Computed values

Task: estimate the DD-PBE0 + transition-state theory with r2SCAN prefactors result for oxygen vacancy in amorphous Ga–Sn–O (Ga:Sn = 1:1) (averaged across sites) (remark: a learned potential made the glass; not checked against measurements).
Answer: log10 of the lowest-barrier hop's rate per second (charge +2, the vacancy moves, at 100 °C) 2.7, log10 of the lowest-barrier hop's rate per second (charge +2, the vacancy moves, at 250 °C) 5.6 and log10 of the lowest-barrier hop's rate per second (charge +2, the vacancy moves, at 400 °C) 7.2

Task: estimate the HSE06 on r2SCAN+rVV10 geometries result for P21/c Hf0.5Zr0.5O2 with 6.25% of the cations replaced by Tb, charge-balanced by O vacancies at 1.56% site concentration (zero pressure, one Hf15Zr15Tb2O63 SQS) (remark: not checked against measurements; 4f levels left out).
Answer: theoretical band gap (counting any defect levels) 5.29 eV

Q: What does HSE06 give for a S dopant on an O site paired with a Hf dopant on a Si site in low quartz (silica) (charge -1, spin 1/2, about C1 symmetry, nucleus: O with 2 Si at 1.61 to 1.62 Å, 3.39 Å from the atom with the most spin) (remark: this charge is never the stable one)?
A: The isotropic ¹⁷O hyperfine coupling a is -12.8 MHz, the axial ¹⁷O hyperfine coupling b (A∥ = a + 2b) is -1.05 MHz, the quadrupole coupling eQVzz/h of ¹⁷O is -5.39 MHz, the field-gradient asymmetry η is 0.27, the net spin on the atom (in its Voronoi cell) is 0.029 electrons and the net s spin on the atom (in its PAW sphere) is 0.001 electrons.

Task: estimate the PBEsol result for diffusion of the pair of substitutional Ge and a vacancy on Ni sites in bulk CsCl-type NiAl (remark: not checked against measurements).
Answer: migration barrier 2.72 eV

Q: What does r2SCAN+rVV10 give for the etch step (*Ge)(*Si)Ge(OH)2 + H2O(g) → (*Si)Ge(OH)3 + *GeH (H2O breaking the Ge-Ge back bond; once the site has reacted with 1 H2O) on (2×1) Si0.5Ge0.5(100) with one hydrogen atom chemisorbed on each atom of the surface dimers (at the Ge coordinated before reaction to two O (1.79, 1.80 Å), one Si (2.40 Å) and one Ge (2.44 Å), the 2.44 Å bond breaking, 1.22 nm² cell) (remark: one random arrangement of the alloy)?
A: The Ge-O distance at the transition state (a bond that the reaction forms) is 1.88 Å, the Ge-H distance at the transition state (a bond that the reaction forms) is 1.81 Å, the O-H distance at the transition state (a bond that the reaction breaks) is 1.19 Å, the Ge-Ge distance at the transition state (a bond that the reaction breaks) is 3.78 Å and the lower bound on the transition state's imaginary frequency is 582 cm-1.

Task: estimate the DD-r2SCAN result for interstitial H paired with a Si dopant on an Al site in α-aluminum oxide (R-3c, rhombohedral) (spin-polarized, total moment 1 μB at charge state -1 and 0 μB at charge state -2, not the lowest-energy structure but a metastable one at charge state -2) (remark: such barriers missed their lab check, and real ones can be far lower).
Answer: classical capture barrier from the configuration-coordinate curves (electron capture at charge -1) 0.01 eV and Marcus capture barrier (electron capture at charge -1) 0.01 eV

Q: What does transition-state theory with Eckart tunneling on ωB97M-V//ωB97X-D3(BJ) give for the gas-phase abstraction Pt(CH3)2(CO)2 + NH2 → Pt(CH2)(CH3)(CO)2 + NH3 (remark: not checked against measurements)?
A: The log10 of the rate constant in cm³ molecule⁻¹ s⁻¹ (100 °C, high-pressure limit) is -16.6, the log10 of the rate constant in cm³ molecule⁻¹ s⁻¹ (200 °C, high-pressure limit) is -16.0, the log10 of the rate constant in cm³ molecule⁻¹ s⁻¹ (300 °C, high-pressure limit) is -15.5 and the log10 of the rate constant in cm³ molecule⁻¹ s⁻¹ (400 °C, high-pressure limit) is -15.1.

Q: What does r2SCAN + T-matrix and Boltzmann transport give for a Co dopant on an In site in InAs (indium arsenide) (charge state -1, 3 unpaired electrons, free-carrier scattering neglected, defect concentration 1 × 10²⁰ cm⁻³) (remark: this method missed its lab check on dopants that give free carriers; leaves out scattering by the defect's spin or reorientation; the host's gap nearly or wholly closes in this functional)?
A: The lattice thermal conductivity at 300 K (with only the defect's mass change) is 21.2 W/(m K).

Q: What does PBEsol give for interstitial H paired with a vacancy on the S sublattice in molybdenite (molybdenum disulphide) (P6_3/mmc, hexagonal) (2H polytype, at the measured lattice, charge -1, C3v symmetry, local vibrational mode: the highest of 2)?
A: The harmonic wavenumber is 1082 cm-1.

Task: estimate the PBEsol result for Bi3/Al(111) (lowest-energy geometry found, no chemical reaction with the support) (remark: the same calculation in r2SCAN+rVV10 missed its lab check).
Answer: binding energy per atom against isolated adatoms (positive if bound) -0.09 eV, energy to detach one atom as an isolated adatom -0.13 eV and binding energy per atom against free atoms (positive if bound) 3.15 eV

Q: What does r2SCAN+rVV10 give for the band of the bend of NH bonded to Hf and Si (one mode per cell) at the reacting site after the step N-H* + Hf(NMe2)4 → N-Hf(NMe2)3* + HNMe2 on NH2/NH-terminated amorphous Si3N4 (4.3 NH2/nm², 4.3 NH/nm²) (A_cell = 1.2 nm²) (remark: one small patch, and a learned potential made the glass; the product may have lower forms)?
A: The share of the named motion in the band is 78 %.

Task: estimate the HSE06 result for O_i near the a-Al2O3/a-In3GaZn2O8 interface (2.6 Å from interface 2 on the a-In3GaZn2O8 side, q = +1: 1 O + 1 Zn neighbours, q = -2: 1 Ga + 1 In + 1 Zn neighbours) (remark: one site in one model; shallow levels aren't counted; its depth differs with its charge).
Answer: stable charge with the Fermi level at the VBM of amorphous In3GaZn2O8 1 e and stable charge with the Fermi level at the CBM of amorphous In3GaZn2O8 -2 e

Task: estimate the RPBE on r2SCAN geometries result for Na migration by the vacancy mechanism in Mo3Al (Pm-3n) (on Mo's site, paired with a vacancy of Mo) (remark: not checked against measurements).
Answer: solute-vacancy binding energy (positive if they attract) 1.46 eV

Q: What does r2SCAN give for the 12 O atoms (those within 4 Å of the defect) at an O vacancy (charge +2; the missing O was bonded to 1 In, 1 Ga and 1 Zn; nearest metals Ga at 1.9 Å, Zn at 2.1 Å, In at 3.0 Å, In at 3.1 Å and In at 3.4 Å) in amorphous In-Ga-Zn oxide (In:Ga:Zn = 1:2:1) (remark: not checked against measurements; a learned potential made the glass; the structure isn't a minimum in HSE06; includes a lasting rearrangement of the glass; without the cell's charged background, about 0.2 eV higher per unit of positive charge)?
A: The mean initial-state O 1s binding-energy shift (relative to the same atoms without the defect) is 0.33 eV.

Q: What does harmonic transition-state theory on optB88-vdW//rev-vdW-DF2 give for Al(CH3CH(CH2)CH3)2(CH2CHCH2)* → Al(CH3CH(CH2)CH3)2* + CH2CHCH2* on Al-terminated Ni2Al3(10-11) (remark: the same calculation in rev-vdW-DF2 missed its lab check on barriers)?
A: The log10 of the forward rate constant in s⁻¹ (200 °C) is 12.4, the log10 of the forward rate constant in s⁻¹ (300 °C) is 12.5, the log10 of the forward rate constant in s⁻¹ (400 °C) is 12.6, the log10 of the backward rate constant in s⁻¹ (300 °C, per site at unit coverages) is 7.6 and the log10 of the reaction probability per collision from the gas (300 °C) is 0.0.

Task: estimate the HISS result for a vacancy on the C sublattice paired with a S dopant on a C site in 4H-silicon carbide (P6_3mc, hexagonal) (hk configuration on C sites, total magnetic moment 1 μ_B for q = +3 and 0 μ_B for q = +2) (remark: the pair isn't bound at some charges; such values missed their lab check).
Answer: relaxation energy (charge +3, from the geometry of charge +2) 0.66 eV, Huang Rhys factor (charge +3, from the geometry of charge +2) 14, effective phonon energy (charge +3, along the +3/+2 configuration coordinate) 42 meV, relaxation energy (charge +2, from the geometry of charge +3) 0.65 eV, Huang Rhys factor (charge +2, from the geometry of charge +3) 13 and effective phonon energy (charge +2, along the +3/+2 configuration coordinate) 44 meV

Task: estimate the rev-vdW-DF2 on r2SCAN+rVV10 geometries result for the reaction P=O + HCl → P(Cl)-OH of one molecule with one P=O bond in phosphosilicate glass with one P to eight Si (modelled as Si32P4O74) (at one 1.45 Å bond picked for a low transition state and for a low product, with the attacked P bonded to 4 O, and the double bond's O to 1 P) (remark: not checked against measurements; the glass is a bond-switching model).
Answer: energy of the molecule beside the bond before it reacts (relative to the free gas and the empty glass) 0.92 eV

Task: estimate the PBEsol result for cerium-doped Hf0.5Zr0.5O2, antipolar orthorhombic phase (Pbca), dopant concentration 12.5% of cation sites (epitaxially strained to the (001) plane of the polar phase at +2% biaxial strain, in its own lowest-energy orientation, single Hf14Zr14Ce4O64 SQS) (remark: not checked against measurements).
Answer: shortest edge of the pseudocubic cell 4.984 Å, middle edge of the pseudocubic cell 5.189 Å and longest edge of the pseudocubic cell 5.383 Å

Q: What does RPBE//rev-vdW-DF2 give for the reaction TiI4* → TiI3* + I* on Al-terminated γ-TiAl(110) precovered with 8.8 CH3 per nm² (1.37 nm² cell) (remark: the layer has a lower arrangement that the search missed; the surface itself rearranges; may include the slab's own magnetism; counts from the reactant's rearranged layer; the search may have missed a lower arrangement of the layer; may include a further rebuilding of the surface; the layer is metastable; any barrier to entering the layer is left out; DFT didn't follow the whole path)?
A: The energy of the transition state relative to the gas-phase reactant is 1.03 eV.

Q: What does PBEsol ΔSCF on HSE06 geometries give for an O atom (bonded to 2 Si at 1.67 to 1.68 Å and 1 Hf at 2.38 Å; 2.6 Å from the defect's centre; 1.5 Å into the amorphous SiO2 from the interface) at interstitial H (charge -1; 1.8 Å into the amorphous SiO2 from the interface) in a stack of amorphous SiO2 capped with amorphous HfO2 (remark: atoms' shifts narrowly missed their lab check; one small model of the interface; includes this model's interface dipole)?
A: The core-level O 1s binding-energy shift (relative to the mean line inside the amorphous HfO2 without the defect) is 1.51 eV, the initial-state part of the O 1s shift (relative to the mean line inside the amorphous HfO2 without the defect) is 0.44 eV and the final-state (screening) part of the O 1s shift (relative to the mean line inside the amorphous HfO2 without the defect) is 1.07 eV.

Q: What does r2SCAN+rVV10 give for one H2 molecule in amorphous WO3 (at one cell's bottleneck, centred 3.05 Å from the nearest atom of the undisturbed glass, closest contact H to O 3.07 Å, at the transition state) (remark: a learned potential made the glass; its cells are open ones, with large voids; a lower path may be missing; the top is approximate, as no saddle converged)?
A: The harmonic wavenumber of the guest with the glass held still (highest mode) is 4390 cm-1, the harmonic wavenumber of the guest with the glass held still (2nd highest mode) is 180 cm-1 and the harmonic wavenumber of the guest with the glass held still (3rd highest mode) is 140 cm-1.

Q: What does HSE06 give for an Y dopant on a Hf site paired with a Nb dopant on a Hf site in monoclinic hafnia (P2_1/c, monoclinic) (charge +1, spin 1/2, about C1 symmetry, nucleus: Nb with 7 O at 1.88 to 2.24 Å, part of the defect, 3.71 Å from the atom with the most spin) (remark: not checked against measurements; the sign means little, as η is near 1)?
A: The quadrupole coupling eQVzz/h of ⁹³Nb is -67.6 MHz and the field-gradient asymmetry η is 0.99.

Task: estimate the HSE06 on r2SCAN geometries result for an H atom (of a hydroxyl; nearest O at 0.985 and 1.82 Å; its O has In at 2.27 Å (which has 5 O), In at 2.30 Å (4 O), In at 2.31 Å (5 O)) at an O vacancy holding two H (charge +2; as one H on metal and a hydroxyl; the missing O was bonded to 3 In; nearest metals In at 2.2 Å, In at 2.3 Å, In at 2.4 Å, In at 3.2 Å and In at 3.2 Å) in In2O3 (amorphous) (remark: such values missed their lab check, which had only other elements; a learned potential made the glass).
Answer: quadrupole coupling C_Q of ²H 0.231 MHz and field-gradient asymmetry η 0.06

Task: estimate the r2SCAN with HSE06 band edges result for Co on Zr's site in Pb2ZrTiO6 (R3m) (with the pure elements as reservoirs) (remark: not checked against measurements).
Answer: formation energy with Fermi level in mid gap 7.14 eV and most stable charge with Fermi level in mid gap -2 e

Task: estimate the optB88-vdW//rev-vdW-DF2 result for H2O2(ads) → OOH(ads) + H(ads) on Mo(110) at a CO precoverage of 12.5 nm⁻² (lateral cell area: 1.12 nm²) (remark: the same calculation in rev-vdW-DF2 missed its lab check on clean surfaces' barriers; the barrier may be far too high, as the path may not begin at the reactant's lowest pose; only an estimate, as no saddle converged; a reactant or product has no intact minimum).
Answer: activation barrier from the adsorbed reactant 0.65 eV

Q: What does HSE06 give for a Ge dangling bond (backed by two Si and one Ge) near the interface of SiO2 on relaxed Si0.25Ge0.75(001) (0.9 Å into the Si0.25Ge0.75 from interface 1, total charge 0, reaction: Ge-H + H2O → Ge-OH + H2) (remark: one path at one site in one model; the products have a lower arrangement; not checked against measurements)?
A: The reverse barrier is 0.95 eV.

Task: estimate the r2SCAN result for an O atom (bonded to 3 Ga; 3.79 Å from the defect) at interstitial H (charge -1; as a hydroxyl; nearest metals Zn at 2.4 Å, Ga at 2.4 Å, Zn at 2.5 Å, Zn at 2.7 Å and Zn at 2.7 Å) in amorphous Ga-Zn oxide (Ga:Zn = 1:5) (remark: not checked against measurements; a learned potential made the glass; metals trap two of the electrons, and in HSE06 such forms are almost never as stable as charge +1; includes a lasting rearrangement of the glass; without the cell's charged background, about 0.2 eV higher per unit of positive charge; with the core hole its sign may differ).
Answer: initial-state O 1s binding-energy shift (relative to its element's mean in the defect-free film) 0.76 eV and initial-state O 1s binding-energy shift (relative to the same atom without the defect) -0.10 eV

Task: estimate the PBEsol on r2SCAN geometries result for Sc diffusion via vacancies in cubic Ni3Si (trinickel silicide) (Pm-3m, cubic) (initial configuration Sc on Ni site plus V(Ni), ground-state pair has Sc shifted to the Si site) (remark: not checked against measurements; an upper bound; activation energies built on it missed their lab check).
Answer: migration barrier (in all three dimensions) 1.43 eV and top of the highest hop in which the guest moves (above the lowest guest-vacancy pair) 0.10 eV

Q: What does HISS give for an Al dopant on a Ti site in anatase titanium dioxide (I4_1/amd, tetragonal) (net magnetization 2 μB (q = +1), 1 μB (q = 0)) (remark: the same atoms are lower as another defect; the carrier changes its orbital on the way; the host also self-traps holes; from an extrapolated curve; such barriers missed their lab check, and real ones can be far lower)?
A: The classical capture barrier from the configuration-coordinate curves (hole capture at charge 0) is 0.02 eV.

Q: What does r2SCAN with HSE06 band edges give for a Pb dopant on a Mg site in tetragonal magnesium fluoride?
A: The zero phonon line (electron capture at charge +1) is 6.56 eV, the relaxation energy (electron capture at charge +1) is 1.75 eV, the mean phonon energy (electron capture at charge +1) is 65 meV, the lower bound on the Huang Rhys factor (electron capture at charge +1) is 26.7, the classical barrier to nonradiative capture (electron capture at charge +1) is 3.31 eV and the emission width at 300 K (electron capture at charge +1) is 0.86 eV.

Q: What does r2SCAN molecular dynamics give for the recoil ejection of Cl from the surface of initially bare Si(100), with buckled dimers (p(2×2)), then modified (added Cl: 8.5 per nm²) (kick along the outward normal to the Cl atom, which has 1 Cl-Si bond to the surface and is outermost, 1.18 nm² cell at 0 K, one trajectory after a recoil of 4.509 eV) (remark: may be off, as the trajectory didn't conserve energy well)?
A: The angle of its flight from the normal (as the Cl3Si comes clear) is 20 degrees, the kinetic energy of its lateral motion (as the Cl3Si comes clear) is 0.04 eV, the kinetic energy of its rotation and vibration (as the Cl3Si comes clear) is 0.77 eV, the kinetic energy of the slab (as the Cl3Si comes clear) is 0.20 eV and the largest displacement in the slab (as the Cl3Si comes clear) is 0.86 Å.

Task: estimate the r2SCAN+rVV10//rev-vdW-DF2 result for SiH2Br adsorbed on Si-terminated HfSi(210) (axes b < c < a) (remark: the same calculation in rev-vdW-DF2 missed its lab check).
Answer: formation energy (against SiH4(g), HBr(g) and H2(g)) -2.26 eV